Computed values

SnF4 bulk (I4/mmm), etch reaction SnF4(s) + 2 NMe3(g) → SnF4(NMe3)2(g) / HSE06-D3(BJ)//r²SCAN+rVV10 (remark: only r2SCAN+rVV10 has a lab check's verdict) / overall reaction energy per atom removed: -0.93 eV
Hf0.5Zr0.5O2:Ca (Pca2₁, 6.25% cation-site substitution, 3.12% of O sites vacant for charge balance), (001) epitaxial film, biaxial strain of 0%, alloy modelled by one Hf15Zr15Ca2O62 SQS, spatially uniform switching via a tetragonal structure / HSE06 on r²SCAN+rVV10 geometries (remark: not checked against measurements) / ferroelectric switching energy barrier: 41.4 meV per formula unit